Simulation summary

tetragonal BaCu2GeS4 (space group I-42m, #121) by MACE-MPA-0 (machine-learned potential) → lowest optical-branch frequency at the BZ center (negative for an imaginary mode) 43.12 1/cm
trigonal In2TeSe (space group P3m1, #156) by rev-vdW-DF2 → formation energy -0.4 eV atom⁻¹
trigonal Si2S3 (space group P-31m, #162) by HSE06 → computed band gap 0.0 eV
YbFe2Ge2 (space group I4/mmm), spins alternating (110) planes by PBEsol+SOC (remark: doubtful: it includes the strain energy of another functional's geometry) → energy relative to the ferromagnetically initialized state 2.99 meV per Fe atom
SeO3 (space group P-421c), at 2 GPa by rev-vdW-DF2 → average electron effective mass 0.56 mₑ
monoclinic CsNa2TaSe3O (space group Cm, #8) by HSE06 → mass density 4.259 g/cm3, mean nearest-neighbor separation 2.364 Å, length of lattice vector a 9.401 Å, b 10.40 Å, cell length c 6.119 Å, ∠(a, c) of the conventional cell 127.0 deg
Fe2Co7Pt3 (space group Cm), -3% biaxial strain in the (001) plane by PET-OMat-S (machine-learned potential) → strain energy 19.95 meV/atom, average in-plane stress (σxx + σyy)/2 (tensile > 0) -9.384 GPa
CdSnTe2 (space group P4/mmm), on the lattice of PbSnTe2 by r2SCAN → elastic stiffness c13 12.80 GPa, elastic stiffness c33 56.25 GPa, elastic stiffness c44 16.74 GPa, ν_VRH 0.226, polycrystalline longitudinal elastic wave velocity vl 2.943 km s⁻¹, transverse sound velocity vt of the polycrystalline aggregate 1.750 km s⁻¹
rhombohedral RbKCl2F12 (space group R-3, #148), +2% biaxial strain in the (11-20) plane, other dimensions held by HSE06 → mean nearest-neighbor separation 1.926 Å, minimum first-shell coordination distance d_min of F 1.765 Å, longest F–X distance (X = first-shell neighbor) 1.776 Å
Ti2CoNiGe2 (space group Pmc21) by PET-OMat-S (machine-learned potential) → bulk elastic modulus 156 GPa
triclinic Rb2Al2Se3S (space group P1, #1) by PBEsol+D3(BJ) → computed band gap 2.7 eV
tetragonal Ag5Al2 (space group I4/mmm, #139), at 2.5 GPa by PBEsol → R at 589 nm 68.11 %, real part of the complex refractive index at 589 nm 1.576, k (589 nm) 3.624, real part of the complex refractive index at 193 nm 1.092, k (193 nm) 1.343
trigonal ZnB2C8N8 (space group P-3m1, #164) by rev-vdW-DF2 → computed smallest direct gap 5.445 eV
orthorhombic Si4Ge3Sn (space group Amm2, #38), at 4 GPa by HSE06 → length of lattice vector a 3.936 Å, b 7.903 Å, cell length c 11.17 Å, mass density 4.292 g/cm3, mean nearest-neighbor separation 2.390 Å, minimum first-shell coordination distance d_min of Sn 2.500 Å
SrB2S4 (space group I4/m) by DD-RSH-CAM → computed band gap 4.3 eV
tetragonal PrFe2C2 (space group I4/mmm, #139) by PBEsol → formation energy -0.4 eV atom⁻¹